{"compound": "Ca6HfSe2S6", "space_group": "Fm-3m", "method": "PET-OMAD-S (machine-learned potential)", "energy of mixing from Ca6HfS8 and Ca6HfSe8 in the Fm-3m structure [meV/atom]": 11.52, "Poisson's ratio (Hill average)": 0.248, "longitudinal speed of sound in a polycrystal [km/s]": 5.138, "transverse speed of sound in a polycrystal [km/s]": 2.973, "elastic Debye temperature [K]": 339.5}